With band alignment (HSE06, as a correction to r²SCAN+rVV10), we obtain for a (110)-oriented surface of MnPrO₄ (space group P2₁/c) (against: Si) (remark: about 0.4 eV less on a face of like energy; 4f levels left out) a HSE06 conduction band offset at the most stable surface relative to Si of -0.03 eV and a lower of the electron and hole barrier heights from silicon calculated with HSE06 of -0.03 eV.